Simulation summary

PET-OMat-S (machine-learned potential) predicts that the (110) surface of HfTe4 [P4/mcc] (film thickness 13.8 Å) has an E_surf of 0.14 J/m2.

r2SCAN meta-GGA predicts that the (100) surface of Au2CuSn3 [C2/m] (film thickness 6.5 Å) has an E_surf of 0.85 J/m2.

r2SCAN+D3(BJ) gives the (110) surface of BeGeSb2 [I-42d] (film thickness 4.1 Å) an E_surf of 0.75 J/m2.

SOGGA gives the (100) surface of WFe2Ni [I-4m2] (film thickness 5.4 Å) (remark: doubtful: it includes the strain energy of another functional's geometry) an E_surf of 3.51 J/m2.

WC gives the (010) surface of Li2TaO3 [C2/m] (13.2 Å film) (remark: doubtful: it includes the strain energy of another functional's geometry) an E_surf of 1.88 J/m2.

r2SCAN meta-GGA gives the (110) surface of InAlAsSb [Pmn21] (7.5 Å film) an E_surf of 0.51 J/m2.

r2SCAN meta-GGA gives the (110) surface of HfAlC2 [P4/mmm] (6.8 Å film) an E_surf of 1.37 J/m2.

PET-OMat-S (machine-learned potential) gives the (110) surface of LaPdIn4 [Cmcm] (film thickness 4.4 Å) an E_surf of 0.74 J/m2.

vdW-DF-cx gives the (11-20) surface of LaMnSbO6 [P312] (film thickness 10.2 Å) (remark: doubtful: it includes the strain energy of another functional's geometry) an E_surf of 1.45 J/m2.

PET-OMat-S (machine-learned potential) gives the (001) surface of SrSi2-type BaSi2 (film thickness 15.0 Å) an E_surf of 0.51 J/m2.

PBEsol+D3(BJ) predicts that the (11-20) surface of In2S3 [R-3c] (13.1 Å film) has an E_surf of 0.87 J/m2.

HSE06 hybrid DFT gives the (110) surface of MnCo4Ga5 [P4/mmm] (film thickness 4.0 Å) (remark: doubtful: it includes the strain energy of another functional's geometry) an E_surf of 0.80 J/m2.

optB86b-vdW gives the (110) surface of FeCo2Pt [P4mm] (film thickness 7.4 Å) (remark: doubtful: it includes the strain energy of another functional's geometry) an E_surf of 2.63 J/m2.

GGA-PBEsol predicts that the (11-20) surface of Cu6Al [R-3m] (film thickness 5.2 Å) has an E_surf of 1.70 J/m2.

MS0 gives the (110) surface of BeZnS2 [I-42d] (film thickness 7.2 Å) (remark: doubtful: it includes the strain energy of another functional's geometry) an E_surf of 0.56 J/m2.

HSE06 hybrid DFT gives the (100) surface of SrMg2Ag4 [I4/mmm] (film thickness 10.7 Å) (remark: doubtful: it includes the strain energy of another functional's geometry) an E_surf of 0.87 J/m2.

HSE06 hybrid DFT predicts that the (010) surface of TiTa2Se4 [C2/m] (film thickness 8.5 Å) (remark: doubtful: it includes the strain energy of another functional's geometry) has an E_surf of 1.02 J/m2.

r2SCAN meta-GGA gives the (100) surface of YBiSe [P4/nmm] (4.2 Å film) an E_surf of 0.24 J/m2.

GAM gives the (110) surface of FeCo2Al3 [P4/mmm] (film thickness 6.0 Å) (remark: doubtful: it includes the strain energy of another functional's geometry) an E_surf of 2.58 J/m2.

EAM (force field) gives the (100) surface of MoFe4 [I4/m] (film thickness 9.6 Å) an E_surf of 1.94 J/m2.

PET-OMat-S (machine-learned potential) gives the (11-20) surface of BaRhAg2In4 [R-3m] (6.9 Å film) an E_surf of 0.57 J/m2.

DFT-LDA predicts that the (110) surface of Ta3VW4 [P4/mmm] (film thickness 11.2 Å) (remark: doubtful: it includes the strain energy of another functional's geometry) has an E_surf of 3.44 J/m2.

PET-OMAD-S (machine-learned potential) gives the (110) surface of MgSc2Zn [P4mm] (film thickness 8.9 Å) an E_surf of 1.07 J/m2.

TM predicts that the (100) surface of WGe2 [Pnma] (12.7 Å film) (remark: doubtful: it includes the strain energy of another functional's geometry) has an E_surf of 2.23 J/m2.

EAM (force field) predicts that the (010) surface of Zr2CoNi [P21/m] (film thickness 6.0 Å) has an E_surf of 1.98 J/m2.

DFT-LDA gives the (110) surface of Sc5Ni4Zn [P4/mmm] (8.9 Å film) (remark: doubtful: it includes the strain energy of another functional's geometry) an E_surf of 1.53 J/m2.

r2SCAN meta-GGA gives the (101) surface of Cs2TeI4 [I4/mmm] (film thickness 6.4 Å) an E_surf of 0.07 J/m2.

r2SCAN meta-GGA predicts that the (11-20) surface of InGaAs2 [R-3m] (5.8 Å film) has an E_surf of 0.58 J/m2.

HSEsol gives the (001) surface of AuSn [Pnma] (film thickness 11.1 Å) (remark: doubtful: it includes the strain energy of another functional's geometry) an E_surf of 0.75 J/m2.

DFT-LDA predicts that the (101) surface of ScCuOS [P4/nmm] (9.9 Å film) has an E_surf of 0.78 J/m2.

GGA-PBEsol gives the (101) surface of ScTiAg4 [P4/mmm] (film thickness 12.8 Å) an E_surf of 1.80 J/m2.

WC gives the (100) surface of La2Rh2Bi [P4/mbm] (film thickness 11.5 Å) (remark: doubtful: it includes the strain energy of another functional's geometry) an E_surf of 1.09 J/m2.